Calculated properties

[HSEsol] Ca₂Zn₃In (Cm, no. 8), (010) surface, film 6.8 angstroms in thickness: N(E) within ~0.2 eV of EF = 0.388 states/eV per atom
[GGA-PBEsol] La4Cu2O (I4/mmm), neutral O vacancy, 35-atom cell, from the pure elements: defect formation enthalpy ΔHf = 6.49 eV
[LDA] tungstenite (tungsten disulfide) (P6₃/mmc, no. 194), Sn-for-S substitution (Sn_S), 1 of 16 replaced (remark: doubtful: it includes the strain energy of another functional's geometry): substitution energy = 3.46 eV
[r²SCAN] Ti₃AgS₆ (R3̄, no. 148), (112̄0) surface, film 11.7 angstroms in thickness: average nearest-neighbour interatomic distance = 2.383 Å, distance between the top and bottom atomic planes of the slab = 11.22 Å, shortest interatomic distance = 2.280 Å